Task: estimate the r²SCAN result for a silver atom occupying a manganese lattice site (site 1 of 2) in FeMn2O6Ta (space group R3, No. 146) (sublattice concentration 1/8).
Answer: energy of substitution 3.54 eV

Q: What does GGA-PBEsol give for a bismuth atom occupying a silicon lattice site in wurtzite-stannite Cu2MnSe4Si (sublattice concentration 1/4)?
A: The energy of substitution is 1.19 eV.

Task: estimate the HSE06+D3(BJ) result for a selenium atom occupying a sulfur lattice site (3-fold site) in stibnite S3Sb2 (space group Pnma, No. 62) (sublattice concentration 1/24) (remark: doubtful: it includes the strain energy of another functional's geometry).
Answer: energy of substitution 0.19 eV

Task: estimate the GGA-PBEsol result for a zinc atom occupying a silicon lattice site in 2H-CSi (space group P6_3mc, No. 186) (sublattice concentration 1/18).
Answer: energy of substitution 4.38 eV

Task: estimate the HSE result for an oxygen atom occupying a nitrogen lattice site (next to 3 Mo and 3 W) in CrMo2N4W (space group P-6m2, No. 187) (sublattice concentration 1/16) (remark: doubtful: the cells may differ in a second way, such as a distortion that only some of them made, so their differences needn't come from the stated change).
Answer: energy of substitution -0.37 eV

Task: estimate the MACE-MPA-0 (machine-learned potential) result for Mn substituting for V in VTe2 (space group P-3m1) (1 in 9) (remark: doubtful: it includes the strain energy of another functional's geometry).
Answer: energy of substitution -0.46 eV

Task: estimate the r²SCAN+SOC result for a zinc atom occupying a cadmium lattice site in CdHgS2 (space group I-42d, No. 122) (sublattice concentration 1/8) (remark: doubtful: it includes the strain energy of another functional's geometry).
Answer: energy of substitution -0.26 eV

Q: What does HSE give for Cu substituting for Mg in MgZn2S2Te (space group Imm2) (1 in 5) (remark: doubtful: it includes the strain energy of another functional's geometry)?
A: The energy of substitution is 2.28 eV.

Q: What does GGA-PBEsol give for V substituting for Nb in Nb6RhAu (space group Pm-3) (1 in 24)?
A: The energy of substitution is 0.20 eV.

Q: What does r²SCAN give for a chromium atom occupying a cadmium lattice site in chalcopyrite CdP2Si (sublattice concentration 1/10)?
A: The energy of substitution is 0.40 eV.

Task: estimate the r²SCAN result for a fluorine atom occupying an oxygen lattice site (5-fold site) in Al2O7Rb2Sb2 (space group P-3m1, No. 164) (sublattice concentration 1/14).
Answer: energy of substitution 0.03 eV

Q: What does HSE give for W substituting for Sb (site 2 of 2) in In4Sb3Se (space group I-42m) (1 in 12)?
A: The energy of substitution is 5.04 eV.

Q: What does GGA-PBEsol give for a carbon atom occupying a boron lattice site in AgB2Ba2O6 (space group C2/m, No. 12) (sublattice concentration 1/6)?
A: The energy of substitution is 1.75 eV.

Task: estimate the vdW-DF3-opt1 result for Cd substituting for Nb (12-fold site) in Nb3B2 (space group P4/mbm) (1 in 18).
Answer: energy of substitution 1.96 eV

Q: What does r²SCAN give for Cu substituting for Au (14-fold site) in CaAu6Si2 (space group P4/mmm) (1 in 24) (remark: doubtful)?
A: The energy of substitution is 0.20 eV.

Q: What does r²SCAN give for an antimony atom occupying a silicon lattice site in γ-O7Si2Y2 (sublattice concentration 1/8)?
A: The energy of substitution is 6.81 eV.

Q: What does GGA-PBEsol give for a cadmium atom occupying a bismuth lattice site in Bi3Ca5 (space group P6_3/mcm, No. 193) (sublattice concentration 1/12)?
A: The energy of substitution is 1.86 eV.

Q: What does PET-MAD-S 1.6 (machine-learned potential) give for a lutetium atom occupying a titanium lattice site in C54-Si2Ti (sublattice concentration 1/12)?
A: The energy of substitution is 1.64 eV.

Task: estimate the r²SCAN+SOC result for an yttrium atom occupying a strontium lattice site in Ca7Sr (space group Fm-3m, No. 225) (sublattice concentration 1/4).
Answer: energy of substitution 0.35 eV

Task: estimate the vdW-DF-cx result for a tin atom occupying a gallium lattice site (site 2 of 4) in Ga8Sr3 (space group C2/m, No. 12) (sublattice concentration 1/24) (remark: doubtful: it includes the strain energy of another functional's geometry).
Answer: energy of substitution -0.06 eV

Task: estimate the BEEF-vdW result for a bismuth atom occupying a manganese lattice site in L21 AlCo2Mn (sublattice concentration 1/8) (remark: doubtful: it includes the strain energy of another functional's geometry).
Answer: energy of substitution 2.73 eV

Task: estimate the MS-PBEl result for a nickel atom occupying a vanadium lattice site in L12 Co3V (sublattice concentration 1/8) (remark: doubtful: it includes the strain energy of another functional's geometry).
Answer: energy of substitution 1.44 eV

Q: What does PET-OMAD-S (machine-learned potential) give for a nitrogen atom occupying a sulfur lattice site (site 2 of 4) in a sheet of Mo3S4Se4Ta (sublattice concentration 1/12)?
A: The energy of substitution is 1.41 eV.

Q: What does HSE give for a lead atom occupying an indium lattice site in Ba4In2Zn (space group I4/mmm, No. 139) (sublattice concentration 1/8)?
A: The energy of substitution is -0.61 eV.